DFT results

In2AlCrS6 (space group C2/c) | r2SCAN shifted to the HSE06 gap | refractive index at 589 nm (at 13° from a) 2.77 | refractive index at 589 nm (at 22° from c) 2.86 | refractive index at 589 nm (along b) 2.88
C16H14BN6Tl (space group P21) | r2SCAN+rVV10 shifted to the HSE06 gap | refractive index at 589 nm (at 25° from c) 1.90 | refractive index at 589 nm (along b) 1.94 | refractive index at 589 nm (at 16° from a) 1.96
Zn3(BO3)2 (space group C2/c) | r2SCAN shifted to the HSE06 gap | refractive index at 589 nm (at 11° from a) 1.66 | refractive index at 589 nm (along b) 1.72 | refractive index at 589 nm (at 25° from c) 1.74; vs observed: Zn3(BO3)2 (phase not stated): refractive index 1.669 (at 589 nm, least principal value)
Cs2Pu3RuO12 (space group C2/m) | r2SCAN shifted to the HSE06 gap | refractive index at 589 nm (nearly perpendicular to the ab plane) 2.64 | refractive index at 589 nm (along b) 2.90 | refractive index at 589 nm (at 6° from a) 2.95
C36H26Cl2N2O8 (space group P-1) | r2SCAN+rVV10 shifted to the HSE06 gap | refractive index at 589 nm (at 39° from a) 1.60 | refractive index at 589 nm (at 50° from b) 1.97 | refractive index at 589 nm (at 34° from c) 2.52
Sr2PoBr2 (space group P-3m1) | r2SCAN+rVV10 shifted to the HSE06 gap | refractive index at 589 nm (across c) 2.26 | refractive index at 589 nm (along c) 2.18
Rb3TcF8 (space group P63mc) | r2SCAN shifted to the HSE06 gap | refractive index at 589 nm (across c) 1.56 | refractive index at 589 nm (along c) 1.57
K2Na3AuO4 (space group C2/m) | r2SCAN shifted to the HSE06 gap | refractive index at 589 nm (at 27° from c) 1.71 | refractive index at 589 nm (along b) 1.95 | refractive index at 589 nm (at 50° from a) 1.99